When ordered Ge0.5Si2.5N4 (No. 82) (-1.5% uniaxial strain along [110]) is calculated with GFN1-xTB (tight binding), the electron effective mass is 0.92 m_0.